With r2SCAN meta-GGA, we obtain for a (10-12)-oriented Hf3GeB4 surface (space group P-6m2) a surface energy of 2.6 J/m2.
With GGA-PBEsol, we obtain for a (113)-oriented RbLa4InTe4 surface (space group P2/m) a surface energy of 0.4 J/m2.
With r2SCAN meta-GGA, we obtain for a (111)-oriented ZnRh4O8 surface (space group Imm2) a surface energy of 1.2 J/m2.
With r2SCAN+U, we obtain for a (20-23)-oriented CuIrO2 surface (space group P6_3/mmc) a surface energy of 1.3 J/m2.
Calculations on a (112)-oriented TiAl2Ge surface (space group I4/mmm) with r2SCAN meta-GGA yield a surface energy of 1.1 J/m2.
With r2SCAN meta-GGA, we obtain for the (111) surface of WNiB2 (space group Cmcm) a surface energy of 2.3 J/m2.
Calculations on the (11-22) surface of Hf5GaGe3 (space group P63/mcm) with r2SCAN meta-GGA yield a surface energy of 1.7 J/m2.
With r2SCAN+rVV10, we obtain for a (0001)-oriented Ge4Te5 surface (space group P-3m1) a surface energy of 0.2 J/m2.
Calculations on a (110)-oriented Nb4SiS4 surface (space group I4/mcm) with GGA-PBEsol yield a surface energy of 0.0 J/m2.
With r2SCAN meta-GGA, we obtain for a (114)-oriented Pd4Hg3Cd surface (space group I4/mmm) a surface energy of 0.9 J/m2.
Calculations on a (001)-oriented TlGaI4 surface (space group P2_1/c) with r2SCAN+rVV10 yield a surface energy of 0.1 J/m2.
With r2SCAN meta-GGA, we obtain for a (114)-oriented TbCu2Si2 surface (space group I4/mmm) a surface energy of 1.6 J/m2.
Calculations on the (11-28) surface of ThGe (space group P63/mmc) with r2SCAN meta-GGA yield a surface energy of 1.3 J/m2.
With r2SCAN+rVV10, we obtain for a (102)-oriented AgAu2TaTe4 surface (space group P-42m) a surface energy of 0.6 J/m2.
With r2SCAN meta-GGA, we obtain for the (110) surface of TiCo6Al (space group Fm-3m) a surface energy of 2.5 J/m2.
Calculations on a (001)-oriented WP surface (space group I4_1md) with r2SCAN meta-GGA yield a surface energy of 0.7 J/m2.